crystal & symmetry & case & theory & result \\
\hline
SnS & Cmc21 & holes & r2SCAN + SOC & S at carrier concentration 1e+18 cm⁻³ and T = 300 K 433 μV/K; S at carrier concentration 1e+19 cm⁻³ and T = 300 K 240 μV/K; S at carrier concentration 1e+20 cm⁻³ and T = 300 K 90 μV/K; S at carrier concentration 1e+21 cm⁻³ and T = 300 K 50 μV/K \\
Ga₂S₄Sr & Fddd, #70 & T = 300 K & r2SCAN & lattice component of thermal conductivity (κl) 3.1 W/(m K); κL (isotopically pure) 3.1 W/(m K); phonon thermal conductivity κph in grains of size 100 nm 1.8 W/(m K); thermal diffusivity due to phonons 2.0 mm²/s; isochoric heat capacity per unit volume 1.58 MJ/(m³ K); mode-heat-capacity-weighted average anharmonic linewidth as a percentage of frequency 1.9 \\